DFT results

formula; space group; case; functional; remark; E_f [eV/atom]
tetragonal In₄GaSbAs₄; I4mm; -; DFT (r2SCAN); doubtful: it includes the strain energy of another functional's geometry; -0.07
orthorhombic TaVS₅; Pmm2; -; DFT (LDA); -; -0.67
trigonal CuGe₂HfO₅; P3m1; -; DFT (PBE); doubtful: it includes the strain energy of another functional's geometry; -1.54
TaSiC2; P3m1; P3m1 order with 38% unlike pairs; DFT (r2SCAN); doubtful: it includes the strain energy of another functional's geometry; -0.06
tetragonal SiIn; I4̄m2; -; PET-MAD-S 1.6 (machine-learned potential); -; 0.44
Na3AlSiSe; Ima2; -; PBE+D3; doubtful: it includes the strain energy of another functional's geometry; -0.44
Sn2HgN2; P4mm; -; DFT (PBEsol); -; 0.43
cubic Sr₂ZrGeO₆; Fm3̄m; -; DFT (PBE); -; -2.77
tetragonal KCuO; P4/mmm; -; DFT (PBE); -; -0.89
AlB5P6; P-62m; -; PET-OMAD-S (machine-learned potential); doubtful: it includes the strain energy of another functional's geometry; 0.14
GaBNP; P-6m2; -; MACE-MPA-0 (machine-learned potential); doubtful: it includes the strain energy of another functional's geometry; -0.13
Ti8Si5Ge3; Pm; -; DFT (PBE); -; -0.56